DFT results

Q: What does PBEsol ΔSCF on r2SCAN+rVV10 geometries give for a surface In atom (bonded to 4 O, and to N of the adsorbate; 1.0 Å below the adsorbate-free surface's top heavy atom) beside intact adsorbed In(NMe2)3 on clean surface of InGaZnO4 in the amorphous phase (coverage 0.86 × 10¹⁴ cm⁻²) (remark: its lab check passed, but had no case like this; one small patch, and a learned potential made the glass; its calibration, in a metal, may not carry over)?
A: The core-level In 3d5/2 binding energy (from the vacuum level of the adsorbate-free surface, calibrated to one measured line) is 450.07 eV.